Formula; Symmetry; Case; Functional; Remark; Enthalpy of formation [eV per atom]
SrBa2S3; P-3m1, no. 164; -; PET-OMAD-S (machine-learned potential); -; -2.1
Sn2GeC; P-6m2, no. 187; -; MS2; doubtful: it includes the strain energy of another functional's geometry; 0.7
Zn2BeMgSe4; I-42m, no. 121; -; PBEsol; -; -0.8
RhFeZr2; P4/mmm, no. 123; -; MACE-MPA-0 (machine-learned potential); -; -0.5
Mn2CoMg; F-43m; -; BEEF-vdW; doubtful; 0.1
AlAg4La5; P4/mmm, no. 123; -; HSE06; doubtful: it includes the strain energy of another functional's geometry; -0.3
Bi8Al3Ga5; R3m, no. 160; -; PBEsol; -; 0.1
SrLaLiSTe2; Cmcm; -; PET-OMAD-S (machine-learned potential); -; -1.6
ScPtAuAl; F-43m; -; r2SCAN+D3(BJ)-ATM; -; -1.0
ScCuMg2S4; I-42m, no. 121; -; r2SCAN-L; -; -1.4
CuSe2F; C222_1, no. 20; -; r2SCAN; doubtful: it includes the strain energy of another functional's geometry; -0.7
Al2InZnMg; I4mm, no. 107; -; LDA; doubtful: it includes the strain energy of another functional's geometry; 0.0
AlAuSe2; I-42d, no. 122; -; SevenNet-0 (machine-learned potential); -; -0.5
AlGa2BN4; P-6m2, no. 187; -; vdW-DF3-opt1; doubtful: it includes the strain energy of another functional's geometry; -0.4
VTaHfN3; P3m1, no. 156; -; r2SCAN; -; -1.4
In5As2P2Sb; P1, no. 1; P1 order with 56% unlike pairs; r2SCAN; -; -0.3
InHBr2; I4/mcm, no. 140; -; LDA; doubtful: it relaxed to a cell whose proportions differ from the given one's by over 8%; -0.7
Mg4Sb2S; I4/mmm; -; PBEsol; -; -0.5
CuCoRu2Ti4; Amm2, no. 38; -; PET-OMat-S (machine-learned potential); -; -0.5
Ba2AgAuIn; Imm2; -; PET-MAD-S 1.6 (machine-learned potential); -; -0.6
MnFeIr2Co2In2; I222; -; SevenNet-0 (machine-learned potential); -; 0.0
Pt3Zr2; Cmcm, no. 63; -; PBEsol; -; -1.1
In2Ag3; Fddd, no. 70; -; PBEsol; -; 0.0
GaCd2NaO4; I-42m, no. 121; -; MACE-MPA-0 (machine-learned potential); -; -1.6